First-principles data

[HSE06 on r²SCAN geometries] amorphous InGaZnO4 quenched at 270 K/ps, In atom (neighbours O at 2.07, 2.08, 2.09, 2.16 and 2.57 Å; nearest metal Zn at 3.03 Å; 3.21 Å from the defect) at interstitial H (charge +1; as a hydroxyl; nearest metals Ga at 2.3 Å, Ga at 2.5 Å, In at 3.2 Å, Ga at 3.4 Å and In at 3.5 Å) (remark: such values missed their lab check, which had only other elements; a learned potential made the glass; includes a lasting rearrangement of the glass): ¹¹⁵In nuclear quadrupole coupling constant (C_Q) = 336 MHz, EFG asymmetry parameter η = 0.61
[r²SCAN+rVV10] AlN(10-10) fully covered with Al–NH2 and N–H groups (one adsorbate per top-layer Al or N), band of the bend of NH bonded to three Al (the 3rd highest in wavenumber of 3 such; 2 modes per cell) at the reacting site after the step N-H* + HfCl4 → N-HfCl3* + HCl, 0.9 nm² supercell (remark: not checked against measurements; noisy force constants; the product may have lower forms): IR band intensity per simulation cell (electric field along the surface normal) = 6.6 km/mol
[DFT (r2SCAN)] polar orthorhombic ZrO2 (space group Pca2_1) with 6.25% of the cations replaced by La and 6.25% by Nb, (001)-oriented film at -2% biaxial strain, single Zr28La2Nb2O64 special quasirandom structure (remark: not checked against measurements): mean strain-clamped static permittivity, electronic plus ionic = 27.0, static dielectric constant perpendicular to the film plane at constant strain = 30.8, mean optical dielectric constant = 5.12, static relative permittivity εr along the long axis a at constant strain = 22.3, static dielectric constant along b at fixed strain = 27.9, static relative permittivity εr along the polar c-axis at constant strain = 30.8
[r²SCAN+rVV10] single Zr atom on freestanding 1H-MoS2 monolayer with one S vacancy in the top S layer (remark: this method missed its lab check): Eb at the lowest-energy site, relative to the free atom (positive = bound) = 6.73 eV, penetration transition-state energy vs. free atom = -1.31 eV, adsorption energy at the most stable site relative to bulk Zr, negative if more stable than the bulk = -0.77 eV, transition-state energy of through-layer migration, bulk zirconium as reference = 4.65 eV, energy change from an adatom on the pristine sheet to the most stable site = -3.77 eV, transition-state energy for passing through the sheet, relative to an adatom on the pristine sheet = 1.65 eV